First-principles data

ωB97X-D3(BJ) gives the entrance-channel complex of the gas-phase NbH2Cl3 + SiH4 → NbH3Cl2 + SiH3Cl exchange reaction (spin multiplicity 1) a Nb-Cl internuclear distance for the bond broken in going from reactants to products of 2.31 Å, a bond order (Mayer) of the Nb–Cl bond broken on going from reactants to products of 1.04, a Si-H internuclear distance for the bond broken in going from reactants to products of 1.51 Å, a bond order (Mayer) of the Si–H bond broken on going from reactants to products of 0.68, a d(Nb–H) for the bond formed by the reaction of 2.02 Å and a MBO(Nb–H) for the bond formed during the reaction of 0.26.